Calculated properties

- rhombohedral Ba3Mn2O8 [R-3m, no. 166]: r2SCAN linear response θCW (linear response) -15 K